Simulation summary

evGW0@r²SCAN run on ScInCu2O4 (space group C2/m) finished: computed bandgap = 2.58 eV
HSE06 run on AlInN2 (space group R3m), ε_biax = -1.5% in the (10-10) plane finished: computed bandgap = 2.00 eV; vs observed: Al0.5In0.5N (alloy, wurtzite, P63mc): optical gap 2.56 eV (film, sputtered on sapphire, degenerate n-type 10^20-10^21 cm-3, Burstein-Moss shifted)
HSE06 run on Na2AsPS4 (space group P1) finished: computed bandgap = 2.37 eV
DD-RSH-CAM run on GaCdAsSe (space group R3m) finished: computed bandgap = 1.09 eV
r²SCAN+D4 run on Al3Ga2As3Sb2 (space group Imm2) finished: computed bandgap = 1.13 eV
HSE06 run on Ga3Al2AsSb4 (space group Imm2), +0.75% uniaxial strain along [010] finished: computed bandgap = 0.95 eV
r²SCAN+D3(BJ) run on Ti3S3Se2Te (space group R3), ε_[0001] = +1.2%, uniaxial finished: computed bandgap = 0.00 eV
HISS run on InCoSi (space group P21/m) finished: computed bandgap = 0.00 eV
HISS run on VCa2O3 (space group Immm) finished: computed bandgap = 4.58 eV
evGW0@r²SCAN run on ZnCdMg2Se4 (space group Pmm2) finished: computed bandgap = 3.15 eV
N12-SX run on Ir4YSr (space group F-43m), at the lattice parameters of CaYIr4 finished: computed bandgap = 0.00 eV
HSE06 run on AgLa2Y (space group I-4m2) finished: computed bandgap = 0.00 eV
PBEsol run on TiSi2C3 (space group Imm2) finished: computed bandgap = 0.93 eV
rMS-RPBEl run on D03 GaFe3, under 2 GPa finished: computed bandgap = 0.00 eV
HSE06 run on AlCu3Sr2 (space group Cm) finished: computed bandgap = 0.00 eV
B1WC run on Ga3InP4 (space group Pmm2) finished: computed bandgap = 2.24 eV